AlN(10-10) passivated with one NH2 group on every outermost Al and one H atom on every outermost N, gain peak (mostly the C-H stretch of CH2 bonded to C and N; the higher in wavenumber of 2 such) in the infrared difference spectrum (after less before, reacting groups only, field normal to the surface, 20 cm-1 line width) of the step N-H* + Hf(NEtMe)4 → N-Hf(NEtMe)3* + HNEtMe, in-plane cell area of 0.9 nm² | r²SCAN+rVV10 (remark: noisy force constants; the product may have lower forms) | wave number (harmonic): 3015 1/cm
SiCl3(a) → SiCl2(a) + Cl(a) on CoSi2(110)-Co/Si | harmonic transition-state theory on r²SCAN+rVV10//rev-vdW-DF2 (remark: the same calculation in rev-vdW-DF2 missed its lab check on barriers) | log10 of the forward rate constant in s⁻¹ at 200 °C: 11.2 | log10 of the forward rate constant in s⁻¹ at 300 °C: 11.4 | log10 of the forward rate constant in s⁻¹ at 400 °C: 11.6 | log10 of the reverse rate constant in s⁻¹ at 300 °C, per site at unit coverages: 10.5
borophosphosilicate glass with three B and two P to 14 Si (modelled as Si28B6P4O75), reaction P-O + H2 → P-H + H-O of one molecule with one P-O bond, at one 1.57 Å bond picked as typical, with the attacked P bonded to 4 O, and the leaving O to 1 P and 1 Si at an angle of 128° to the bond | rev-vdW-DF2 on r²SCAN+rVV10 geometries (remark: barely checked against measurements; the glass is a bond-switching model; probably about 0.2 eV too low, to judge by coupled cluster on molecules; the highest of 2 saddles; the H passes by way of another atom; a higher saddle may lie on the way) | TS energy (relative to the isolated molecule and bare glass): 2.11 eV | ΔE‡ relative to the molecule's lowest minimum beside the bond: 2.18 eV
pristine (100) surface of TiN, MoCl5 adsorbed on a full inhibitor layer of hexanethiol (bound by HexSH → C6H13S* + ½ H2; 5.6 per nm²), A = 1.78 nm² per cell | r²SCAN+rVV10 (remark: not checked against measurements; the adsorbed precursor is ionized, so this holds only at about one per cell) | molecular adsorption energy (negative if bound): -0.84 eV
an O vacancy in amorphous In-Ga-Zn oxide (In:Ga:Zn = 1:4:1), mean over samples | r²SCAN + transition-state theory (remark: a learned potential made the glass; not checked against measurements) | log10 D (cm²/s) at 100 °C, q = +2: -20.3 | log10 D (cm²/s) at 200 °C, q = +2: -16.4 | log10 D (cm²/s) at 300 °C, q = +2: -13.9 | log10 D (cm²/s) at 400 °C, q = +2: -12.1
C2H2 adsorbate on a clean NiSi(010) substrate, space group Pnma (No. 62, standard setting), b shortest, non-dissociative adsorption, θ = 0.89 nm⁻² | rev-vdW-DF2 (remark: not checked against measurements; the thin slab distorts; the surface is metastable, as it has a lower form) | adsorption energy E_ads (negative = exothermic): -2.77 eV
gaseous SnH3, name: tin trihydride | ωB97M-V//ωB97X-D3(BJ) | change in cation energy upon geometry optimization from the neutral structure: -0.81 eV | change in anion energy upon geometry optimization from the neutral structure: -0.52 eV
free-standing brookite TiO2(100) slab with 6 cation layers, indices for (a, b, c) = (9.2, 5.4, 5.1) Å, 1 H2O(ads) per 28 Å² on each side | one-shot HSE06 on r²SCAN+rVV10 orbitals and geometries (remark: not checked against measurements; sensitive to the arrangement of H; the k-mesh can miss a band edge) | energy from the valence band maximum to the vacuum level (average of both surfaces): 8.20 eV
gaseous CF3OCHF2, name: difluoromethyl trifluoromethyl ether | CCSD(T)//ωB97X-D3(BJ) (remark: not checked against measurements) | adiabatic EA (anion relaxes to weakly associated fragments): 0.44 eV | vertical detachment energy of the anion (weakly bound fragments): 5.65 eV
amorphous InGaZnO4 quenched at 3 K/ps, Ga atom (bonded to 4 O; 3.92 Å from the defect) at an O vacancy (charge 0; the missing O was bonded to 1 Ga and 2 Zn; nearest metals Zn at 1.5 Å, Ga at 1.7 Å, Zn at 1.9 Å, Zn at 3.2 Å and Zn at 3.5 Å) | r²SCAN (remark: such values missed their lab check; a learned potential made the glass) | ⁷¹Ga NMR quadrupolar coupling parameter C_Q: -14.1 MHz | quadrupolar asymmetry: 0.29
a stack of GeO2 on Ge(111), interface 2 | HSE (remark: one small model of the interface; this method missed its lab check) | valence band edge of Ge relative to that of amorphous GeO2: 3.52 eV | conduction band offset (CBO) of amorphous GeO2 relative to Ge, positive if the amorphous GeO2 CBM is higher: 1.00 eV
NH3 attack on SiF3-F with Si–F cleavage in water, 3 added explicit waters, c(etchant) = 1 mol/L, along the associative path | PBE0-D3(BJ)/SMD//B3LYP-D4 (remark: this method missed its lab check) | Gibbs energy of activation at 25 °C taken as the largest increase from the reactants or any preceding minimum: 77.7 kJ mol⁻¹ | log10 of the reaction rate per bond in 1/s from the Eyring equation at 25 °C with 1 M etchant: -0.8
hydroxylated (101) surface of α-cristobalite SiO2, 4.9 OH nm⁻², all single silanols, reaction O-Si(nPr)Cl2* + H → O-Si(nPr)Cl* + HCl (ligand's removal by a hydrogen atom; following O-H* + Si(nPr)Cl3 → O-Si(nPr)Cl2* + HCl; the grafted Si is bonded to one O of the surface), A = 1.63 nm² per surface cell | rev-vdW-DF2//r²SCAN+rVV10 (remark: not checked against measurements) | activation energy from the adsorbed state: 0.44 eV | ΔE_TS with reactants at infinite separation as reference: 0.40 eV | barrier for the back reaction of the adsorbed products: 0.51 eV | overall energy barrier including desorption (largest rise from any state to a later one): 0.44 eV
a-In–Ga–Zn–O with cation ratio In:Ga:Zn = 2:1:1, Zn atom (neighbours O at 1.91, 1.92, 1.94 and 2.04 Å; nearest metal Zn at 2.86 Å; 2.08 Å from the defect) at an O vacancy (charge +2; the missing O was bonded to 3 In and 1 Zn; nearest metals Zn at 2.1 Å, In at 2.2 Å, In at 2.8 Å, In at 2.9 Å and Ga at 3.1 Å) | HSE06 on r²SCAN geometries (remark: such values missed their lab check; a learned potential made the glass; includes a lasting rearrangement of the glass) | ⁶⁷Zn quadrupolar coupling constant C_Q: 27.3 MHz | quadrupolar asymmetry: 0.84
CaSi (Cmcm), 0.2 at.% excess Ca | r²SCAN + transition-state theory with r²SCAN vibrations (remark: this method missed its lab check on diffusion in compounds; uses lower magnetic states in which it wasn't relaxed; a lower path may exist) | E_a(Si, ∥ c, 300 °C) for net transport, non-tracer: 0.74 eV | log10 D_Si (cm²/s) at 100 °C, ∥ c, net transport, not tracer: -14.6 | log10 D_Si (cm²/s) at 300 °C, ∥ c, net transport, not tracer: -10.9 | log10 D_Si (cm²/s) at 400 °C, ∥ c, net transport, not tracer: -9.9 | D_0 of Si for net transport (not tracer), ∥ c: 5e-05 cm²/s | activation volume ΔV* of the net-transport diffusion coefficient of Si along c (not the tracer coefficient): 0.02 atomic volumes
W (Im-3m), Be on W's site | RPBE (remark: the same calculation in PBEsol missed its lab check) | V_rel: -4.7 Å3 | formation energy sensitivity to equibiaxial tensile strain in the (110) plane, ∂E_form/∂ε: 102 meV/% | dE_f/dε (uniaxial stress ∥ [100], tensile ε > 0): 39 meV/%
4H-silicon carbide, defect pair of a Si-on-C antisite and H in an interstitial position (Si_C–H_i), 4H polytype, charge 0, spin 1/2, on the hexagonal site of C, about Cs symmetry, nucleus: Si with 3 C at 1.87 Å and 1 Si at 2.15 Å, 2.5 Å from the atom with the most spin, mean of 2 alike | HSE (remark: this charge is never the stable one; the isotropic part lacks core polarization) | weakest principal silicon-29 hyperfine coupling: -26.6 MHz | ²⁹Si hyperfine parameter A_2 (principal values ordered by magnitude): -27.0 MHz | ²⁹Si HF tensor principal value A_ii (largest in magnitude): -35.3 MHz
amorphous HfO2 on amorphous InGa3Zn2O8, O atom (bonded to 1 Ga at 1.75 Å, 1 Zn at 2.00 Å and 1 In at 2.08 Å; 3.0 Å from the defect's centre; 1.8 Å into the amorphous InGa3Zn2O8 from the interface) at an O vacancy with added F (charge +1; 0.8 Å into the amorphous InGa3Zn2O8 from the interface) in a stack | HSE (remark: one small model of the interface; includes a wider rearrangement of the stack) | net charge on O from ground-state IAO population analysis: -0.94 e
the reaction H2O* + O* → 2 OH* on Co(0001) | optB88-vdW//rev-vdW-DF2 (remark: not checked against measurements) | reaction energy with each species adsorbed separately: -0.37 eV
gas-phase DEA channel BH2(CH=CH2) + e⁻ → BH2⁻ + C2H3 | PBE0-D3(BJ)//ωB97X-D3(BJ) (remark: not checked against measurements; a ground state's spin is unsure) | thermochemical threshold at 0 K: 4.50 eV
aqueous-phase [CoCl3(H2O)3], S = 0 state in an octahedral environment | B3LYP-D4/C-PCM with no outer waters | length of the shortest Co–Cl bond: 2.235 Å | longest Co–Cl bond length: 2.268 Å | shortest Co–O(water) distance: 1.942 Å | Co–H2O bond length (max): 1.997 Å
anatase TiO2 with 1 Y for Ti and 1 Ta for Ti in 16 formula units, lowest arrangement found, stress-free, space group P1 | r²SCAN+rVV10 (remark: not checked against measurements) | oxygen character of the valence-band-edge states: 0.96 | titanium character of the conduction-band-edge states: 0.95
the reaction IrH(PF3)4(g) + 6 H2(g) + 11/3 NH3(g) → Ir(s) + 11/6 N2(g) + 4 PH3(g) + 12 HF(g) | CCSD(T) with measured sublimation enthalpies | Δ_rH(298 K): 9.66 eV
a-In–Ga–Zn–O with cation ratio In:Ga:Zn = 10:1:1, O atom (bonded to 3 In and 1 Zn; 3.79 Å from the defect) at interstitial H (charge +1; as a hydroxyl; nearest metals In at 2.6 Å, In at 2.7 Å, In at 2.8 Å, Ga at 3.0 Å and In at 3.2 Å) | HSE06 on r²SCAN geometries (remark: such values missed their lab check; a learned potential made the glass) | oxygen-17 quadrupolar coupling C_Q: 2.78 MHz
clean ruthenium (0001) surface, reaction MoO2Cl2 → MoO2Cl* + Cl* at a full inhibitor layer of aniline (bound by aniline → C6H6N* + ½ H2; 1.9 per nm²), less one molecule per cell,, at a gas pressure of 10 Pa, in a 1.57 nm² simulation cell | transition-state theory on optB88-vdW//r²SCAN+rVV10 (remark: not checked against measurements; an upper limit; with estimated vibrations) | log10 of the reactive uptake coefficient at 400 °C: 0.0
rupture of the Ge–O linkage of GeH3-OH by the F⁻ anion with water as solvent, 3 added explicit waters, c(etchant) = 1 mol/L, along the associative path | r²SCAN-D4/SMD//B3LYP-D4 (remark: this method missed its lab check; no saddle was found, so a constrained structure stands in for it) | Gibbs energy of activation Δ‡G for TS1 measured from the isolated reactants (formation of the Ge-F bond, 25 °C): 44.8 kJ mol⁻¹ | free energy of the second transition state (Ge–O bond breaking and hydrogen transfer) with respect to the isolated reactants at 25 °C: 80.3 kJ mol⁻¹
HfO2 in the monoclinic P21/c phase with cation-site fractions of 6.25% La and 3.12% Si and a compensating O-site vacancy fraction of 1.56%, σ = 0, single SQS configuration, Hf29La2SiO63 | HSE (remark: not checked against measurements) | calculated band gap E_g (counting any defect levels): 5.9 eV
the aqueous cleavage of the Si-O bond of Si(OH)2F-OSiH3 (a cluster model of SiO2) by H2SO4, 3 further explicit waters, etchant at 1 mol/L, its parts already together, associative path | r²SCAN-D4/SMD//B3LYP-D4 (remark: this method missed its lab check; the change with temperature is unreliable) | log10 of the Eyring rate constant per bond (s⁻¹) at 80 °C and 1 M preassociated etchant: 1.2 | log10 of the Eyring rate constant per bond (s⁻¹) at 160 °C and 1 M preassociated etchant: 1.4
amorphous In-Zn-O with In:Zn = 1:1, Zn atom (bonded to 4 O at 1.98 to 2.04 Å), melt-quench model no. 3, without defects | LAK on r²SCAN geometries (remark: such values missed their lab check; a learned potential made the glass; the sign means little, as η is near 1) | ⁶⁷Zn quadrupolar coupling constant C_Q: -17.9 MHz
orthorhombic Sb2Se3 (Pnma), C on Sb's site, on the 4c site with 5 Se neighbours at a mean 2.84 Å | r²SCAN+rVV10 | carbon Bader net charge at a total defect charge of +1: -0.63 e | carbon Bader net charge at a total defect charge of 0: -0.63 e | carbon Bader net charge at a total defect charge of -1: -0.67 e
acac adsorbed on Pt(111), acac: acetylacetonate | RPBE//rev-vdW-DF2 (remark: the same calculation in rev-vdW-DF2 missed its lab check) | formation energy E_f with respect to gaseous CH4, H2O and H2: 7.24 eV
shorted capacitor of wurtzite Al0.67Sc0.33N (0001) on Pt(111) and under Al(111), 8 cation planes thick, ordered alloy with zigzag chains of the rarer cation, fcc Pt and fcc Al strained to fit the film, abrupt single-domain model | RPBE on r²SCAN+rVV10 geometries (remark: not checked against measurements; an electrode reconstructed; such voltages were far off in lab checks, mostly with the wrong sign) | V_bi at D = 0 (top electron barrier minus bottom): -0.85 V